{"formula": "one Pd atom on free-standing pristine monolayer 1H-WSe2, at 6% biaxial tension", "case": "where it lands", "xc": "r2SCAN+rVV10", "remark": "this method missed its lab check", "distance from the sheet's mid-plane [Å]": 2.75}
{"formula": "one Ni adatom on free-standing monolayer 1H-MoS2 with a pore made by emptying the three S columns around one ring", "case": "in its adsorbed configuration", "xc": "r2SCAN+rVV10", "remark": "this method missed its lab check", "distance from the sheet's mid-plane [Å]": 1.52}
{"formula": "isolated W atom on unsupported graphene with a divacancy whose rim has 4 C sites occupied by O", "case": "at the site with the largest binding energy", "xc": "r2SCAN+rVV10", "remark": "a lower state that displaces an atom of the sheet isn't counted", "distance from the sheet's mid-plane [Å]": 0.24, "Bader charge of W [e]": 1.83, "Hirshfeld moment of W [μB]": 1.73, "net spin moment [μB]": 2, "shortest W-O distance [Å]": 1.93, "shortest W-C distance [Å]": 2.15}
{"formula": "free-standing pristine h-BN monolayer with one Zr adatom", "case": "saddle-point geometry for through-sheet diffusion", "xc": "r2SCAN+rVV10", "distance from the sheet's mid-plane [Å]": 0.17, "Bader charge of Zr [e]": 1.76, "Hirshfeld moment of Zr [μB]": 0.59, "net spin moment [μB]": 0, "shortest Zr-N distance [Å]": 2.03, "shortest Zr-B distance [Å]": 2.16}
{"formula": "Pt adatom on free-standing graphene with a 21.8° tilt grain boundary of pentagon-heptagon pairs", "case": "in its adsorbed configuration", "xc": "r2SCAN+rVV10", "remark": "this method missed its lab check", "distance from the sheet's mid-plane [Å]": 2.07}
{"formula": "In (single atom) / free-standing pristine 1L 1H-MoS2", "case": "saddle-point geometry for through-sheet diffusion", "xc": "r2SCAN+rVV10", "distance from the sheet's mid-plane [Å]": 1.16, "Bader charge of In [e]": 0.88, "Hirshfeld moment of In [μB]": 0.01, "net spin moment [μB]": 1, "shortest In-S distance [Å]": 2.25, "shortest In-Mo distance [Å]": 2.51}
{"formula": "one Cr atom on free-standing pristine monolayer 1T-SnS2", "case": "at the transition state for passing through", "xc": "r2SCAN+rVV10", "distance from the sheet's mid-plane [Å]": 0.02, "Bader charge of Cr [e]": 1.03, "Hirshfeld moment of Cr [μB]": 2.68, "net spin moment [μB]": 2, "shortest Cr-S distance [Å]": 2.25, "shortest Cr-Sn distance [Å]": 2.50}
{"formula": "single Sn atom on free-standing monolayer 1H-MoS2 doped with O at both S sites of one column", "case": "in its adsorbed configuration", "xc": "r2SCAN+rVV10", "remark": "this method missed its lab check", "distance from the sheet's mid-plane [Å]": 3.36}
{"formula": "single K atom on freestanding pristine monolayer 1T-HfS2", "case": "in its adsorbed configuration", "xc": "r2SCAN+rVV10", "remark": "this method missed its lab check", "distance from the sheet's mid-plane [Å]": 3.72}
{"formula": "one cesium atom on free-standing monolayer 1H-WS2 with one tungsten vacancy", "case": "in its adsorbed configuration", "xc": "r2SCAN+rVV10", "remark": "this method missed its lab check", "distance from the sheet's mid-plane [Å]": 4.30}
{"formula": "one titanium atom on free-standing graphene with a six-atom hole (one ring) whose 6 rim atoms each carry one fluorine atom", "case": "in its adsorbed configuration", "xc": "r2SCAN+rVV10", "remark": "this method missed its lab check", "distance from the sheet's mid-plane [Å]": 1.83}
{"formula": "isolated Mo atom on suspended single-layer h-BN containing a hexavacancy (one hexagonal ring removed)", "case": "in its adsorbed configuration", "xc": "r2SCAN+rVV10", "remark": "this method missed its lab check", "distance from the sheet's mid-plane [Å]": 0.01}
{"formula": "V (single atom) / free-standing pristine 1L 1H-WSe2", "case": "at the site with the largest binding energy", "xc": "r2SCAN+rVV10", "remark": "a lower state that displaces an atom of the sheet isn't counted", "distance from the sheet's mid-plane [Å]": 0.00, "Bader charge of V [e]": 1.02, "Hirshfeld moment of V [μB]": 0.44, "net spin moment [μB]": 1, "shortest V-W distance [Å]": 2.36, "shortest V-Se distance [Å]": 2.50}
{"formula": "Na on free-standing 1L h-BN with a V_B under +2% biaxial strain (tensile)", "case": "saddle-point geometry for through-sheet diffusion", "xc": "r2SCAN+rVV10", "distance from the sheet's mid-plane [Å]": 0.04, "Bader charge of Na [e]": 0.82, "Hirshfeld moment of Na [μB]": 0.07, "net spin moment [μB]": 2, "shortest Na-N distance [Å]": 1.97, "shortest Na-B distance [Å]": 2.57}
{"formula": "one Rh atom on free-standing monolayer 1H-MoS2 with a 21.8° tilt boundary of pentagons and heptagons, with Mo-Mo bonds", "case": "at the transition state for passing through", "xc": "r2SCAN+rVV10", "distance from the sheet's mid-plane [Å]": 0.00, "Bader charge of Rh [e]": -0.07, "shortest Rh-S distance [Å]": 2.35, "shortest Rh-Mo distance [Å]": 2.45, "deformation energy of the sheet [eV]": 1.69}
{"formula": "isolated In atom on free-standing Stone-Wales-defected graphene", "case": "at the site with the largest binding energy", "xc": "r2SCAN+rVV10", "remark": "the atom heals the defect", "distance from the sheet's mid-plane [Å]": 2.40, "Bader charge of In [e]": 0.71, "shortest In-C distance [Å]": 2.79}
{"formula": "single Al atom on freestanding pristine monolayer 1T-HfSe2", "case": "saddle-point geometry for through-sheet diffusion", "xc": "r2SCAN+rVV10", "distance from the sheet's mid-plane [Å]": 0.00, "Bader charge of Al [e]": 2.16, "shortest Al-Se distance [Å]": 2.33, "shortest Al-Hf distance [Å]": 2.63, "deformation energy of the sheet [eV]": 5.80}
{"formula": "one Ir atom on free-standing graphene with a six-atom hole (one ring) whose 6 rim atoms each carry one F", "case": "where it lands", "xc": "r2SCAN+rVV10", "remark": "this method missed its lab check", "distance from the sheet's mid-plane [Å]": 1.84}
{"formula": "single Nb atom on freestanding 1H-MoSe2 monolayer with two adjacent Se column vacancies (four Se atoms missing)", "case": "in its adsorbed configuration", "xc": "r2SCAN+rVV10", "remark": "this method missed its lab check", "distance from the sheet's mid-plane [Å]": 1.76}
{"formula": "one Ta atom on free-standing monolayer 1H-MoS2 with two S vacancies, one in each face and as close as they can be", "case": "where it lands", "xc": "r2SCAN+rVV10", "remark": "this method missed its lab check", "distance from the sheet's mid-plane [Å]": 1.72}
{"formula": "Re single atom + V_Se(top) + V_Se(bottom), same column, in free-standing 1H-WSe2 monolayer", "case": "at the site with the largest binding energy", "xc": "r2SCAN+rVV10", "distance from the sheet's mid-plane [Å]": 1.31, "Bader charge of Re [e]": -0.28, "Hirshfeld moment of Re [μB]": 0.47, "net spin moment [μB]": 1, "shortest Re-W distance [Å]": 2.38, "shortest Re-Se distance [Å]": 2.78}
{"formula": "Co (single atom) / free-standing pristine 1L 1H-WSe2", "case": "saddle-point geometry for through-sheet diffusion", "xc": "r2SCAN+rVV10", "distance from the sheet's mid-plane [Å]": 1.70, "Bader charge of Co [e]": 0.17, "Hirshfeld moment of Co [μB]": 1.05, "net spin moment [μB]": 1, "shortest Co-W distance [Å]": 2.15, "shortest Co-Se distance [Å]": 2.18}
{"formula": "single Fe atom on freestanding pristine monolayer InSe", "case": "in its adsorbed configuration", "xc": "r2SCAN+rVV10", "remark": "this method missed its lab check", "distance from the sheet's mid-plane [Å]": 2.93}
{"formula": "single Mo atom on freestanding pristine monolayer 1T-HfS2", "case": "saddle-point geometry for through-sheet diffusion", "xc": "r2SCAN+rVV10", "distance from the sheet's mid-plane [Å]": 0.25, "Bader charge of Mo [e]": 0.49, "Hirshfeld moment of Mo [μB]": 0.09, "net spin moment [μB]": 0, "shortest Mo-S distance [Å]": 2.37, "shortest Mo-Hf distance [Å]": 2.52}